Simulation summary

Calculations on tetragonal Fe6Ga2C (space group P4/mmm, no. 123) with DFT-r2SCAN yield a real part of the dielectric function at 633 nm of 2.1 and a dielectric loss factor ε″ at 633 nm wavelength of 20.
Calculations on orthorhombic CaPd3Sb (space group Imma, no. 74) with DFT-r2SCAN yield an interband ε_2 at 3 eV of 9.5 and an interband ε_2 at 5 eV of 4.9.
Calculations on monoclinic Ag2HgGeS4 (space group Pc, no. 7) with DFT-r2SCAN yield a G-modulus of 15.0 GPa, a Young's modulus (Y) of 41.4 GPa, a Poisson's ratio ν of 0.38, a ρ of 5.53 g cm⁻³, a bulk modulus (K) of 56.5 GPa and a universal anisotropy index (5G_V/G_R + K_V/K_R − 6) of 0.23. As measured, Ag2HgGeS4 (orthorhombic) has a density of 5.629 g/cm³ (X-ray density).
With r2SCAN+rVV10, we obtain for monoclinic La6BiP2Se3 (space group C2/m, no. 12) a single-crystal elastic constant C44 of 72.1 GPa, a single-crystal elastic constant C55 of 32.5 GPa, a single-crystal elastic constant C66 of 28.1 GPa, a single-crystal elastic constant C15 of 20.6 GPa, a single-crystal elastic constant C25 of -10.5 GPa and a single-crystal elastic constant C35 of -7.3 GPa.
With DFT-r2SCAN, we obtain for tetragonal Zr2Pt9Sb (space group P4/mmm, no. 123) a density of states at the Fermi energy of 0.30 per eV per atom.
With DFT-r2SCAN, we obtain for orthorhombic Ca2Pd2Cu (space group Immm, no. 71) a G-modulus of 29.3 GPa, a Young's modulus (Y) of 77.6 GPa, a Poisson's ratio ν of 0.32, a ρ of 5.77 g cm⁻³, a bulk modulus (K) of 71.9 GPa and a universal anisotropy index (5G_V/G_R + K_V/K_R − 6) of 0.72.
Calculations on hexagonal LaZnTl (space group P6_3/mmc, no. 194) with DFT-r2SCAN yield a volume of 26 Å3/atom.
With r2SCAN+rVV10, we obtain for SrScInCl6 (space group P-31c) a shortest Sc–Cl distance of 2.50 Å, a shortest Sr–Cl distance of 2.88 Å and a shortest In–Cl distance of 3.13 Å.